First-principles data

Task: estimate the DFT-r2SCAN result for Ca3Mg2In3 in Immm, #71 (remark: metallic, and in good metals electrons carry most of the heat).
Answer: bulk modulus divided by modulus of rigidity 1.37, longitudinal acoustic velocity 4.23 km/s, transverse elastic wave velocity v_t 2.57 km/s, Debye velocity 2.84 km/s, characteristic Debye temperature Θ 284 K and κ_L,min 0.59 W/m·K

Task: estimate the DFT-r2SCAN result for V5W2Mo4 in C2/m, #12 (remark: metallic, and in good metals electrons carry most of the heat).
Answer: bulk modulus divided by modulus of rigidity 2.97, longitudinal acoustic velocity 5.83 km/s, transverse elastic wave velocity v_t 2.81 km/s, Debye velocity 3.16 km/s, characteristic Debye temperature Θ 385 K and κ_L,min 1.1 W/m·K

Task: estimate the DFT-r2SCAN result for ZrFe6Ga6 in Immm, #71 (remark: metallic, and in good metals electrons carry most of the heat).
Answer: bulk modulus divided by modulus of rigidity 1.76, longitudinal acoustic velocity 5.57 km/s, transverse elastic wave velocity v_t 3.17 km/s, Debye velocity 3.52 km/s, characteristic Debye temperature Θ 436 K and κ_L,min 1.1 W/m·K

Task: estimate the DFT-r2SCAN result for CuNiAsS2 in Cmc21, #36 (remark: metallic, and in good metals electrons carry most of the heat).
Answer: bulk modulus divided by modulus of rigidity 2.50, longitudinal acoustic velocity 5.50 km/s, transverse elastic wave velocity v_t 2.81 km/s, Debye velocity 3.15 km/s, characteristic Debye temperature Θ 372 K and κ_L,min 0.97 W/m·K

Task: estimate the DFT-r2SCAN result for Mg2Au3Al2 in C2/m, #12 (remark: metallic, and in good metals electrons carry most of the heat).
Answer: bulk modulus divided by modulus of rigidity 3.88, longitudinal acoustic velocity 3.67 km/s, transverse elastic wave velocity v_t 1.61 km/s, Debye velocity 1.82 km/s, characteristic Debye temperature Θ 206 K and κ_L,min 0.56 W/m·K

Task: estimate the DFT-r2SCAN result for Sr10N5BrCl4 in R-3m, #166.
Answer: bulk modulus divided by modulus of rigidity 1.62, longitudinal acoustic velocity 4.80 km/s, transverse elastic wave velocity v_t 2.79 km/s, Debye velocity 3.10 km/s, characteristic Debye temperature Θ 323 K and κ_L,min 0.71 W/m·K

Q: What does DFT-r2SCAN give for Pd6Ag2S in Fm-3m, #225 (remark: metallic, and in good metals electrons carry most of the heat)?
A: The bulk modulus divided by modulus of rigidity is 6.30, the longitudinal acoustic velocity is 4.15 km/s, the transverse elastic wave velocity v_t is 1.50 km/s, the Debye velocity is 1.71 km/s, the characteristic Debye temperature Θ is 202 K and the κ_L,min is 0.63 W/m·K.

Task: estimate the DFT-r2SCAN result for ZrPd2Al5 in I4/mmm, #139 (remark: metallic, and in good metals electrons carry most of the heat).
Answer: bulk modulus divided by modulus of rigidity 1.55, longitudinal acoustic velocity 6.46 km/s, transverse elastic wave velocity v_t 3.80 km/s, Debye velocity 4.21 km/s, characteristic Debye temperature Θ 500 K and κ_L,min 1.2 W/m·K

Task: estimate the DFT-r2SCAN result for Sr2Zn7 in R-3m, #166 (remark: metallic, and in good metals electrons carry most of the heat).
Answer: bulk modulus divided by modulus of rigidity 1.97, longitudinal acoustic velocity 3.93 km/s, transverse elastic wave velocity v_t 2.16 km/s, Debye velocity 2.41 km/s, characteristic Debye temperature Θ 267 K and κ_L,min 0.63 W/m·K

Task: estimate the DFT-r2SCAN result for ZrAuAl in F-43m, #216.
Answer: bulk modulus divided by modulus of rigidity 2.12, longitudinal acoustic velocity 4.97 km/s, transverse elastic wave velocity v_t 2.67 km/s, Debye velocity 2.98 km/s, characteristic Debye temperature Θ 323 K and κ_L,min 0.76 W/m·K

Q: What does DFT-r2SCAN give for La4AlSn3 in Pmm2 (remark: metallic, and in good metals electrons carry most of the heat)?
A: The bulk modulus divided by modulus of rigidity is 1.82, the longitudinal acoustic velocity is 4.01 km/s, the transverse elastic wave velocity v_t is 2.26 km/s, the Debye velocity is 2.51 km/s, the characteristic Debye temperature Θ is 236 K and the κ_L,min is 0.47 W/m·K.

Q: What does DFT-r2SCAN give for Hf2MoZn in P4/mmm, #123 (remark: metallic, and in good metals electrons carry most of the heat)?
A: The bulk modulus divided by modulus of rigidity is 2.45, the longitudinal acoustic velocity is 4.31 km/s, the transverse elastic wave velocity v_t is 2.21 km/s, the Debye velocity is 2.48 km/s, the characteristic Debye temperature Θ is 282 K and the κ_L,min is 0.71 W/m·K.

Q: What does DFT-r2SCAN give for LaRhZn2 in Cmcm (remark: metallic, and in good metals electrons carry most of the heat)?
A: The bulk modulus divided by modulus of rigidity is 3.75, the longitudinal acoustic velocity is 3.61 km/s, the transverse elastic wave velocity v_t is 1.60 km/s, the Debye velocity is 1.81 km/s, the characteristic Debye temperature Θ is 199 K and the κ_L,min is 0.52 W/m·K.

Q: What does DFT-r2SCAN give for Co2VIn in P4/mmm, #123 (remark: metallic, and in good metals electrons carry most of the heat)?
A: The bulk modulus divided by modulus of rigidity is 1.81, the longitudinal acoustic velocity is 5.65 km/s, the transverse elastic wave velocity v_t is 3.18 km/s, the Debye velocity is 3.54 km/s, the characteristic Debye temperature Θ is 442 K and the κ_L,min is 1.2 W/m·K.

Task: estimate the DFT-r2SCAN result for Ca3Au7Ge4 in Imm2, #44 (remark: metallic, and in good metals electrons carry most of the heat).
Answer: bulk modulus divided by modulus of rigidity 3.81, longitudinal acoustic velocity 3.37 km/s, transverse elastic wave velocity v_t 1.49 km/s, Debye velocity 1.68 km/s, characteristic Debye temperature Θ 184 K and κ_L,min 0.48 W/m·K

Q: What does DFT-r2SCAN give for Ca6N3IBr2 in P-3m1, #164?
A: The bulk modulus divided by modulus of rigidity is 1.51, the longitudinal acoustic velocity is 5.46 km/s, the transverse elastic wave velocity v_t is 3.24 km/s, the Debye velocity is 3.58 km/s, the characteristic Debye temperature Θ is 386 K and the κ_L,min is 0.87 W/m·K.

Task: estimate the DFT-r2SCAN result for BaRh2Si9 in C2/c, #15.
Answer: bulk modulus divided by modulus of rigidity 1.51, longitudinal acoustic velocity 6.87 km/s, transverse elastic wave velocity v_t 4.07 km/s, Debye velocity 4.51 km/s, characteristic Debye temperature Θ 519 K and κ_L,min 1.2 W/m·K

Q: What does DFT-r2SCAN give for Sc2PtAu in P4/mmm, #123 (remark: metallic, and in good metals electrons carry most of the heat)?
A: The bulk modulus divided by modulus of rigidity is 3.10, the longitudinal acoustic velocity is 4.18 km/s, the transverse elastic wave velocity v_t is 1.98 km/s, the Debye velocity is 2.23 km/s, the characteristic Debye temperature Θ is 251 K and the κ_L,min is 0.65 W/m·K.

Q: What does r2SCAN+rVV10 give for Mn2TiS6 in P-3m1, #164?
A: The bulk modulus divided by modulus of rigidity is 1.43, the longitudinal acoustic velocity is 4.70 km/s, the transverse elastic wave velocity v_t is 2.83 km/s, the Debye velocity is 3.13 km/s, the characteristic Debye temperature Θ is 352 K and the κ_L,min is 0.82 W/m·K.

Task: estimate the r2SCAN+rVV10 result for C12H10BiCl3N2 in P-1, #2.
Answer: bulk modulus divided by modulus of rigidity 2.12, longitudinal acoustic velocity 3.64 km/s, transverse elastic wave velocity v_t 1.96 km/s, Debye velocity 2.19 km/s, characteristic Debye temperature Θ 284 K and κ_L,min 0.80 W/m·K

Q: What does DFT-r2SCAN give for Ce6Mg23Si in Fm-3m, #225 (remark: metallic, and in good metals electrons carry most of the heat)?
A: The bulk modulus divided by modulus of rigidity is 1.65, the longitudinal acoustic velocity is 4.79 km/s, the transverse elastic wave velocity v_t is 2.78 km/s, the Debye velocity is 3.08 km/s, the characteristic Debye temperature Θ is 310 K and the κ_L,min is 0.66 W/m·K.

Q: What does r2SCAN+rVV10 give for Cr2Te2Se in R-3m?
A: The bulk modulus divided by modulus of rigidity is 1.59, the longitudinal acoustic velocity is 3.33 km/s, the transverse elastic wave velocity v_t is 1.95 km/s, the Debye velocity is 2.16 km/s, the characteristic Debye temperature Θ is 224 K and the κ_L,min is 0.49 W/m·K.

Q: What does DFT-r2SCAN give for Mg2ZrTaN4 in P2/m, #10 (remark: metallic, and in good metals electrons carry most of the heat)?
A: The bulk modulus divided by modulus of rigidity is 1.41, the longitudinal acoustic velocity is 7.56 km/s, the transverse elastic wave velocity v_t is 4.57 km/s, the Debye velocity is 5.05 km/s, the characteristic Debye temperature Θ is 679 K and the κ_L,min is 1.9 W/m·K.

Task: estimate the DFT-r2SCAN result for Zr2Pd4In3 in P-3m1, #164 (remark: metallic, and in good metals electrons carry most of the heat).
Answer: bulk modulus divided by modulus of rigidity 4.91, longitudinal acoustic velocity 4.16 km/s, transverse elastic wave velocity v_t 1.66 km/s, Debye velocity 1.89 km/s, characteristic Debye temperature Θ 212 K and κ_L,min 0.60 W/m·K